Calculated properties

With r2SCAN, we obtain for a Zn atom (neighbours O at 1.89, 1.94, 1.96 and 2.07 Å; nearest metal In at 3.05 Å; 4.71 Å from the defect) at an O vacancy (charge +1; the missing O was bonded to 2 In and 1 Ga; nearest metals Ga at 1.8 Å, In at 2.1 Å, Zn at 3.3 Å, In at 3.5 Å and In at 3.7 Å) in low-density amorphous InGaZnO₄ (4.75 g/cm³) (remark: a learned potential made the glass; this form is never the stable one in HSE06) a s contribution to the local spin moment in the PAW sphere of 0.003 electrons, a p-projected spin density integrated over the atomic PAW sphere of 0.002 electrons and a d spin density integrated over the atom's PAW sphere of 0.002 electrons.